Computed values

- V<sub>2</sub>ZrTi<sub>2</sub>N<sub>5</sub> [Cm, No. 8]: PET-OMat-S (machine-learned potential) lowest ω<sub>opt</sub>(Γ) (< 0 if imaginary) 76.23 cm^-1